Cd2Zn4STe5 in Cm
functional: Stillinger-Weber (force field)
B0: 54 GPa

AlK₂F₆ in #164
functional: PET-MAD-S 1.6 (machine-learned potential)
B0: 36 GPa